Computed values

Within ωB97M(2)//PBE0-D3(BJ), the gas-phase reaction TiEt(OMe)3 → TiH(OMe)3 + C2H4 (remark: not checked against measurements) is found to have a ΔH‡ (298 K), one step of 153.9 kJ/mol.
HfCl4 on hydroxylated α-quartz SiO2(0001) with 9.7 geminal (Q2) silanols per nm² (associative (non-dissociative) adsorption at 0.70 nm⁻²) was studied in r2SCAN+rVV10 (remark: this method missed its lab check), where its E_ads (negative for stable adsorption) equals -1.20 eV.